Simulation summary

SrAg2Sn2 [#139] | r2SCAN+SOC | density of states within about 0.2 eV of the Fermi energy: 0.326 states/eV per atom
MgZn2Cd3Se3Te3 [Cm] | DFT-r2SCAN | calculated electronic band gap: 0.78 eV